First-principles data

Calculations on a Si atom (bonded to 4 O at 1.60 to 1.62 Å; 4.0 Å from the defect's centre; 2.4 Å into the amorphous SiO2 from the interface) at interstitial H (charge -1; 0.6 Å into the amorphous SiO2 from the interface) in a stack of SiO2 on (111) silicon with HSE06 ΔSCF (remark: atoms' shifts narrowly missed their lab check; one small model of the interface; a lower structure may be missing; the frozen core made Si's shifts 12% too large in test molecules) yield a Si 2p binding energy shift with respect to the same atom without the defect of -0.40 eV.